Computed values

crystal; system; method; remark; impurity-induced excess boundary resistance (resistance × area) [fΩ m²]; area-normalized resistance [fΩ m²]; mean electron reflection probability [%]; ballistic Landauer conductance per unit area [×10¹⁵ S/m²]
F solute at the bcc Mo Σ13 (431)[-111] STGB; interstitial, 3.95 solute atoms per nm²; r²SCAN + Landauer transport; "this method missed its lab check on pure metals' clean boundaries; may not be converged"; 0.303; 1.11; 56.8; 0.5105
Cu substituting for Al at the Σ3 (112)[1-10] symmetric tilt grain boundary in CsCl-type NiAl; 4.98 solute atoms per nm²; LAK + Landauer transport; "the same calculation in r2SCAN missed its lab check on pure metals' clean boundaries; may not be converged"; 0.131; 0.437; 31.4; 0.7176
O at the Σ5 [001] symmetric tilt grain boundary with (210) boundary plane in fcc Cu; interstitial, 7.0 solute atoms per nm²; LAK + Landauer transport; the same calculation in r2SCAN missed its lab check on pure metals' clean boundaries; 1.16; 1.31; 60.1; 0.4598
Cu at the (11-24)[1-100] symmetric tilt boundary in hexagonal close-packed Ru; substituting for Ru, 1.55 solute atoms per nm²; r²SCAN + Landauer transport; "this method missed its lab check on pure metals' clean boundaries; may not be converged"; -0.056; 0.687; 54.8; 0.7977
Al at the Σ5 (210)[001] symmetric tilt grain boundary in fcc Ir; substituting for Ir, 3.03 solute atoms per nm²; r²SCAN + Landauer transport; "this method missed its lab check on pure metals' clean boundaries; may not be converged"; 0.332; 0.788; 61.7; 0.7836
Ni at the Σ11 (113)[1-10] STGB of Rh (fcc); substituting for Rh, 2.78 solute atoms per nm²; PBEsol + Landauer transport; "the same calculation in r2SCAN missed its lab check on pure metals' clean boundaries; what a magnetic solute adds depends strongly on the functional; the functionals differ on the solute's moment; may not be converged; its magnetic state is unsure"; 0.035; 0.236; 35.6; 1.509
Mn substituting for Cu at the (112)[1-10] symmetric tilt grain boundary in θ-CuAl2; 1.21 solute atoms per nm²; PBEsol + Landauer transport; "the same calculation in r2SCAN missed its lab check on pure metals' clean boundaries; may include another fault beside the boundary; a lower structure may exist; the functionals differ widely on the added resistance; what a magnetic solute adds depends strongly on the functional; the functionals differ on the solute's moment; may not be converged; its magnetic state is unsure"; 0.256; 0.772; 44.2; 0.5728
Co substituting for Al at the Σ3 (112)[1-10] symmetric tilt grain boundary in CsCl-type RuAl; 2.29 solute atoms per nm²; LDA + Landauer transport; "the same calculation in r2SCAN missed its lab check on pure metals' clean boundaries; what a magnetic solute adds depends strongly on the functional; the functionals differ on the solute's moment; may not be converged; its magnetic state is unsure"; 0.474; 1.09; 59.9; 0.5485